| crystal | symmetry | case | method | remark | result |
|---|---|---|---|---|---|
| reaction AlH2(N(CH3)2)* → AlH(N(CH3)2)* + H* on Al-terminated θ-CuAl2(001) | - | - | r2SCAN+rVV10//rev-vdW-DF2 | the same calculation in rev-vdW-DF2 missed its lab check | activation barrier from the adsorbed reactant 0.79 eV; energy of the transition state relative to the gas-phase reactant -1.78 eV |
| 2nd intermediate in Si-C cleavage with HF₂⁻(aq) as the etching species and the Si(NH₂)₃-CH₂SiH₃ cluster standing in for SiCN | - | 3 further explicit waters, etchant at 1 mol/L, associative path; at this point: adduct | B3LYP-D4/C-PCM | - | Si-C distance (bond to the leaving group) 1.943 Å |
| hydroxylated ZnO (wurtzite) (0001), 5.6 bridging OH/nm^2 | - | reaction O-H* + O-GaEt2* → (O)2GaEt* + C2H6 (later ligand exchange; following O-H* + GaEt3 → O-GaEt2* + C2H6; the grafted Ga is bonded to one O and one OH of the surface), 1.08 nm² surface cell | r2SCAN+rVV10 | not checked against measurements; the polar slab has an unscreened field | reaction energy (to the separated products, at the best site found) 0.57 eV |
| rutile-structured TiO₂ with Ti-site Sn substitution (1 in 8 f.u.) | - | stress-free, space group C2/m, the ideal rutile cell's axes a ≤ b | GGA-PBEsol | not checked against measurements | lattice constant a 4.623 Å; lattice constant b 4.623 Å; lattice constant c 2.974 Å; volume per formula unit 31.77 Å³; largest deviation of a cell angle from 90° 0.3 degrees |
| gas-phase reaction MoCl6 + NH3 → MoCl5(NH2) + HCl | - | - | PBE0-D3(BJ) | not checked against measurements | reaction enthalpy at 298 K 0.0 kJ/mol; reaction entropy at 298 K and 1 bar 18 J/(mol K) |
| amorphous mixed oxide of indium, gallium and zinc in the atomic proportions 2:3:1 | - | O atom (bonded to 2 In and 2 Zn; 3.50 Å from the defect) at an O vacancy holding one H (charge -1; as H on metal; the missing O was bonded to 2 In, 1 Ga and 1 Zn; nearest metals In at 1.5 Å, In at 1.8 Å, In at 2.6 Å, In at 2.8 Å and Ga at 3.4 Å) | r²SCAN | such values missed their lab check; a learned potential made the glass; metals trap two of the electrons, and in HSE06 such forms are almost never as stable as charge +1; the sign means little, as η is near 1 | quadrupole coupling C_Q of ¹⁷O 1.36 MHz; field-gradient asymmetry η 0.90 |
| wurtzite Al₀.₇₅Sc₀.₂₅N co-doped with Mg on 2.08% of cation sites and O on 2.08% of anion sites | - | no applied stress, one quasirandom Al₃₅Sc₁₂MgN₄₇O supercell, lowest-energy route found for polarity inversion of 48 f.u., path unconstrained | LDA | not checked against measurements | switching barrier 73.1 meV per formula unit |
| wurtzite AlN co-doped with Ca (4.17% of cation sites) and Hf (4.17% of cation sites) | - | fully relaxed, single Al₄₄Ca₂Hf₂N₄₈ SQS, single domain | LDA | not checked against measurements | elastic constant C11 357 GPa; elastic constant C12 145 GPa; elastic constant C13 121 GPa; elastic constant C33 314 GPa; elastic constant C44 106 GPa |
| reaction NiCp(NO)(g) + 7/2 SiH2I2(g) → NiSi2(s) + CpH(g) + 3/2 SiI2(g) + 1/2 N2(g) + H2O(g) + 4 HI(g) | - | - | rev-vdW-DF2 | this method missed its lab check, putting depositions too far uphill | electronic reaction energy 0.76 eV; reaction free energy with each gas at 1 bar (200 °C) -1.52 eV; reaction free energy with each gas at 1 bar (300 °C) -1.98 eV; reaction free energy with each gas at 1 bar (400 °C) -2.44 eV |
| gas-phase abstraction reaction of WOCl₄ with SiH₃ to give WOCl₃ and SiH₃Cl | - | - | ωB97X-D3(BJ) | - | reaction entropy at 298 K and 1 bar 30.4 J/(mol K); zero-point contribution to the reaction enthalpy 7.7 kJ/mol |
| H-terminated Si₀.₅Ge₀.₅(100)-(2×1) (one H per dimer atom) | - | C atom (in C4H12HfO4; bonded to 3 H and O; C-O 1.40 Å; one of 3 alike) of reacted Hf(OMe)4 (inserted into a surface Ge-Si bond), surface coverage 0.82 nm⁻² | r2SCAN on r2SCAN+rVV10 geometries | one random arrangement of the alloy; other products may be lower | Bader charge of C (ground state) 0.55 e; Bader charge of C (with the core hole, counting its charge) -0.52 e; adsorbate's gain of Bader electrons with the core hole (which overstates the charge transfer) 0.12; range of the initial-state C 1s shifts over the like atoms (highest less lowest) 0.31 eV |
| α-quartz SiO₂ | No. 154 | Pd at the Si position, spin magnetic moments of 1 and 0 μB in charge states -1 and -2, respectively, metastable in charge state -2 | r²SCAN | a lower electronic state was found; one vibration describes it poorly; a lower state was found; such barriers missed their lab check, and real ones can be far lower | Marcus capture barrier (hole capture at charge -2) 2.28 eV |
| initially unpassivated nickel (111) surface with hydrogen adsorbed to an areal density of 28.9 atoms/nm² | - | 0.62 nm² surface cell | r2SCAN+rVV10 | - | mean Bader charge (added H bonded to 3 Ni, in an hcp hollow) -0.22 e; mean H-Ni bond length (added H bonded to 3 Ni, in an hcp hollow) 1.662 Å |
| 4H-SiC | No. 186 | Be at the Si position, global-minimum configuration found for each charge state | HSE | not checked against measurements | relaxation volume (charge -2, Fermi level at the valence band top) -0.5 Å³; relaxation volume (charge -2, Fermi level at the conduction band bottom) -1.3 Å³; slope of the formation energy with tensile biaxial strain in the (001) plane (charge -2, Fermi level at the valence band top) 77 meV/%; slope of the formation energy with tensile strain under uniaxial stress along [100] (charge -2, Fermi level at the valence band top) 31 meV/% |
| Hf1 O4 Zr1 | No. 7 | N interstitial defect, polar orthorhombic phase, Hf and Zr in alternate (001) planes, charge -2, spin 1/2, about C1 symmetry, nucleus: N with 1 O at 2.05 Å, 2 Zr at 2.11 to 2.27 Å and 2 Hf at 2.11 to 2.46 Å, part of the defect and with the most spin | PBEsol on HSE06 geometries | this charge is never the stable one | isotropic ¹⁴N hyperfine coupling a 15.8 MHz; axial ¹⁴N hyperfine coupling b (A∥ = a + 2b) 27.2 MHz; quadrupole coupling eQVzz/h of ¹⁴N 4.20 MHz; net spin on the atom (in its Voronoi cell) 0.568 electrons |
| formation of [Cu(C₅H₅N)(H₂O)₂]⁺ from [Cu(H₂O)₄]⁺ and C₅H₅N in water with loss of 2 H₂O | - | ligand, in any protonation state: pyridine | DLPNO-CCSD(T)/CBS//B3LYP-D4 plus ωB97M-V/SMD solvation with no outer waters | the same calculation in ωB97M-V/SMD missed its lab check; the method's mean absolute error on like measurements is 9.5 log units | log10 of the binding constant at 25 °C 8.4 |